First-principles data

Crystal, Space group, System, Method, Remark, Result
diamond cubic Si, -, "substitutional Zn impurity paired with Cu at an interstitial site (Zn(Si)–Cu(i)), charge +1, spin 1, about C3v symmetry, nucleus: Zn with 4 Si at 2.27 to 2.56 Å and 1 Cu at 2.34 Å, part of the defect, 2.55 Å from the atom with the most spin", PBEsol on HSE06 geometries, the ground state is unsure; probably depends on the cell's size, quadrupole coupling eQVzz/h of ⁶⁷Zn -37.3 MHz; net spin on the atom (in its Voronoi cell) 0.123 electrons
gas-phase dissociative electron attachment e⁻ + PhCOOH → C7H5O (SMILES O=[C]c1ccccc1) + OH⁻, -, parent molecule: benzoic acid, r²SCAN-D4//ωB97X-D3(BJ), not checked against measurements, thermochemical threshold energy at 0 K 2.92 eV
gaseous CrF4⁺, -, cation of: chromium tetrafluoride, ωB97M-V//ωB97X-D3(BJ), -, ground-state spin multiplicity 2
Mo5Ge3 (molybdenum germanide), "I4/mcm, No. 140", structure optimized with r2SCAN, LAK + Boltzmann transport with a constant mean free path, not checked against measurements, "transverse orbital magnetoresistance Δρ/ρ (averaged over three axes, with field times mean free path at 100 T nm) 2.6 %; transverse orbital magnetoresistance Δρ/ρ (averaged over three axes, with field times mean free path at 1000 T nm) 59 %; longitudinal orbital magnetoresistance Δρ/ρ (averaged over three axes, with field times mean free path at 100 T nm) 1.4 %; longitudinal orbital magnetoresistance Δρ/ρ (averaged over three axes, with field times mean free path at 1000 T nm) 21 %"
polar orthorhombic (Pca21) ZrO2 with Lu on 12.5% of the cation sites and compensating vacancies on 3.12% of the O sites, -, "stress-free, one quasi-random Zr28Lu4O62 cell, lowest unconstrained path found for polarization reversal in 32 formula units", DFT (PBEsol), not checked against measurements, switching barrier 6.3 meV per formula unit
periclase (MgO), -, "Zn at an interstitial site (Zn(i)), net charge +2 e", r2SCAN meta-GGA, -, distance from Zn to O (the 4 nearest O) 1.88 Å; stretching force constant between Zn and O (the 4 nearest O) 12.8 eV/Å²; distance from Zn to Mg (the 4 nearest Mg) 2.26 Å; stretching force constant between Zn and Mg (the 4 nearest Mg) 8.8 eV/Å²
"AlN:Ga (8.33 cat%), layered hexagonal structure with the layers fixed flat", -, "0 GPa, Al44Ga4N48 quasirandom supercell, single configuration", r²SCAN+rVV10, -, effective coordination number of Al 4.6; mean bond length of Al 1.945 Å; effective coordination number of Ga 4.6; mean bond length of Ga 1.986 Å; effective coordination number of N 4.6; mean bond length of N 1.948 Å
wurtzite AlN co-doped with Mg (16.7% of cation sites) and Ta (8.33% of cation sites), -, "(0001) film, +2% epitaxial strain, one Al36Mg8Ta4N48 SQS supercell", DFT (PBEsol), not checked against measurements, static permittivity perpendicular to c (at fixed strain) 9.42; static permittivity along c (at fixed strain) 12.06
BN, F-43m, "Cl on N's site, charge +1, 1 unpaired electron, no free-carrier scattering, 1e20 defects/cm³", HSE06 (partly with r²SCAN force constants) + T-matrix and Boltzmann transport, the same calculation in r2SCAN missed its lab check on dopants that give free carriers; the defect's scattering is probably a little low; leaves out scattering by the defect's spin or reorientation, mean phonon-defect scattering rate (3 THz) 0.14 ns⁻¹; mean phonon-defect scattering rate (4 THz) 0.49 ns⁻¹; mean phonon-defect scattering rate (6 THz) 3.4 ns⁻¹; mean phonon-defect scattering rate (8 THz) 21 ns⁻¹; mean phonon-defect scattering rate (12 THz) 230 ns⁻¹; mean phonon-defect scattering rate (16 THz) 140 ns⁻¹
"In-Ga-Zn oxide (amorphous, 5:1:6 metal atomic ratio)", -, metal with a share of the trapped electrons at an O vacancy (charge 0), LAK ΔSCF on r²SCAN geometries, not checked against measurements; a learned potential made the glass; some sites may ionize in a larger cell; some sites include a lasting rearrangement of the glass, "core-level Ga 2p binding-energy shift (relative to its element's mean in the defect-free film, mean over 6 sites where that is Ga) -0.56 eV; core-level Ga 2p binding-energy shift (relative to its element's mean in the defect-free film, lowest of 6 sites where that is Ga) -0.97 eV; core-level Ga 2p binding-energy shift (relative to its element's mean in the defect-free film, highest of 6 sites where that is Ga) -0.31 eV; scatter (1σ) of the core-level Ga 2p binding-energy shift (over 6 sites where that is Ga) 0.23 eV; core-level In 3d binding-energy shift (relative to its element's mean in the defect-free film, mean over 15 sites where that is In) -0.32 eV; core-level In 3d binding-energy shift (relative to its element's mean in the defect-free film, lowest of 15 sites where that is In) -0.78 eV"
borophosphosilicate glass with three B and two P to 14 Si (modelled as Si28B6P4O75), -, "reaction Si-O + H2O → Si-OH + H-O of one molecule with one Si-O bond, at one 1.61 Å bond picked as typical, with the attacked Si bonded to 4 O, and the leaving O to 2 Si at an angle of 144° to the bond, at the transition state", r²SCAN+rVV10, the glass is a bond-switching model, imaginary wavenumber with the rest of the glass held still 466 cm-1; distance from the attacked Si to the leaving O 1.93 Å; distance from the attacked Si to the molecule's O 1.79 Å; distance from the molecule's O to the transferred H 1.35 Å; distance from the leaving O to the transferred H 1.10 Å
gaseous Ru(NH2)3, -, name: triamidoruthenium, ωB97M-V//ωB97X-D3(BJ), -, Ru 4d share of the extra electron's orbital in the relaxed anion 67 %; Ru 5s share of the extra electron's orbital in the relaxed anion 28 %; N 2p share of the extra electron's orbital in the relaxed anion 4 %; root-mean-square radius of the extra electron's orbital in the relaxed anion 1.6 Å
"vacancy-compensated Sb-doped HfO2 in the antipolar Pbca structure, 18.8% Sb on cation sites, 4.69% V_O on O sites", -, "0 GPa, Hf26Sb6O61 quasirandom supercell, single configuration", r²SCAN+rVV10, not checked against measurements; a more distorted form of the stress-free antipolar phase is lower, energy relative to the polar Pca21 phase 17.2 meV per formula unit
clean copper (111) surface, -, "reaction Ru(tmm)(CO)3 → Ru(tmm)(CO)2* + CO* (Ru(tmm)(CO)3 = tricarbonyl(trimethylenemethane)ruthenium) at a full inhibitor layer of trichloro(propyl)silane (bound by Si(nPr)Cl3 → SiC3H7Cl2* + Cl*; 2.0 per nm²), less one molecule per cell,, supercell area 1.48 nm², p_gas = 10 Pa", transition-state theory on rev-vdW-DF2//r²SCAN+rVV10, "not checked against measurements; a higher saddle may lie on the way; the inhibitors move aside, over an unknown barrier; the product can fall back, so it assumes a further step that takes 1 s; with estimated vibrations", "log10 of the net rate per site in s⁻¹, ignoring competing reactions (150 °C) -2.6; log10 of the net rate per site in s⁻¹, ignoring competing reactions (250 °C) -4.6; log10 of the net rate per site in s⁻¹, ignoring competing reactions (350 °C) -6.0"
4H-SiC, "P63mc, No. 186", "F dopant on a C site paired with a Si vacancy (F(C)–V(Si)), 4H polytype, charge +1, spin 1, on the hexagonal site of Si and the quasi-cubic site of C, about Cs symmetry, nucleus: F with 2 Si at 1.88 Å, part of the defect, 3.27 Å from the atom with the most spin", DD-PBE0 on HSE06 geometries, "rough, as it's sensitive to the k-mesh", isotropic ¹⁹F hyperfine coupling a -15.0 MHz; axial ¹⁹F hyperfine coupling b (A∥ = a + 2b) -0.93 MHz
gaseous ZrMeF, -, name: fluoro(methyl)zirconium, ωB97M-V without VV10//ωB97X-D3(BJ), not checked against measurements; a ground state's spin is unsure, mean static electronic polarizability 14.0 Å³
"InP(001)-(2×2), H-covered", -, "reaction In(CH3)3(g) + H* → In(CH3)2* + CH4(g) (exchange with a surface group; the molecule's C atom bonds to the surface group's H atom, and the rest of the molecule stays on the surface) at a surface P atom, 1 H atom per dimer, A_cell = 1.39 nm²", r²SCAN+rVV10, not checked against measurements, "adsorption energy before reaction (negative if bound) -1.01 eV; reaction energy (from the separated reactants to the separated products) -1.75 eV; reaction energy (from the separated reactants to the adsorbed products, before desorption) -1.33 eV"
body-centered cubic K, -, structure optimized with r2SCAN, HSE06 + Boltzmann transport with a constant mean free path, the same calculation in r2SCAN missed its lab check, ordinary weak-field Hall coefficient at 295 K (negative if electron-like) -4.78 ×10⁻¹⁰ m³/C
rearranged F-containing amorphous SiO2 after replacement of 1.4 O/nm² with 2 F each, -, "reaction O(surface) + 2 HF(g) → 2 F(surface) + H2O(g), 1.45 nm² surface cell", HSE06//r²SCAN+rVV10, not checked against measurements; one patch of a glass that a learned potential made, mean reaction energy (from zero up to this coverage) -1.13 eV; mean reaction energy (from 0.7 per nm² up to this coverage) -1.02 eV
an interstitial H2 molecule in amorphous In-Zn oxide (In:Zn = 5:1), -, "Fermi level at the conduction band minimum, against H2 gas", DD-PBE0, a learned potential made the glass; not checked against measurements, "standard deviation over sites beside voids of the formation energy (charge 0, where H2 stays whole) 0.13 eV"
W, "Im-3m, No. 229", "hop of a single Co impurity into an adjacent W vacancy, jump vector (0.5, 0.5, 0.5) in fractional coordinates, jump length 2.74 Å", PBEsol + a wind-force scattering model, the same calculation in r2SCAN missed its lab check; the functionals differ widely; its sign is often wrong in transition metals, "electron-wind coefficient K, the wind's effective charge times the resistivity (negative if pushed along the electron flow) (current along the jump) -195 μΩ cm"
clean molybdenum (110) surface, -, "trimethylgallium adsorbed on a full inhibitor layer of butanethiol (bound by BuSH → C4H9S* + ½ H2; 5.9 per nm²), 1.54 nm² supercell", rev-vdW-DF2//r²SCAN+rVV10, not checked against measurements, molecular adsorption energy (negative if bound) -0.35 eV
amorphous In-Zn oxide (In:Zn = 1:2), -, "Zn atom (neighbours O at 1.89, 1.94 and 1.98 Å; nearest metal Zn at 2.72 Å; 1.92 Å from the defect) with the most spin in its sphere at an O vacancy (charge +1; the missing O was bonded to 4 Zn; nearest metals Zn at 1.9 Å, Zn at 1.9 Å, Zn at 2.0 Å, Zn at 2.4 Å and Zn at 3.4 Å)", r2SCAN meta-GGA, a learned potential made the glass; it may ionize in a larger cell; this form is never the stable one in HSE06, net s spin on the atom (in its PAW sphere) 0.025 electrons; net p spin on the atom (in its PAW sphere) 0.031 electrons; net d spin on the atom (in its PAW sphere) 0.011 electrons
gaseous HfI4, -, 10 Pa diluted in 100 Pa N2, unimolecular rate theory on r²SCAN-D4//PBE0-D3(BJ), the same calculation in ωB97M-V missed its lab check on main-group rates, log10 of an upper bound on the total one-step unimolecular decomposition rate in s⁻¹ (100 °C) -31.6; log10 of an upper bound on the total one-step unimolecular decomposition rate in s⁻¹ (200 °C) -21.5; log10 of an upper bound on the total one-step unimolecular decomposition rate in s⁻¹ (300 °C) -15.2; log10 of an upper bound on the total one-step unimolecular decomposition rate in s⁻¹ (400 °C) -11.0